Simulation summary

When trigonal CdZnS2 (P3m1, No. 156) is calculated with HSE06@PBE, the computed direct band gap is 2.434 eV.